When atomic Cl adsorbed on Al-terminated D023-ZrAl3(110) is calculated with rev-vdW-DF2, the minimum bond length from adsorbed-species chlorine to surface aluminum is 2.38 angstrom.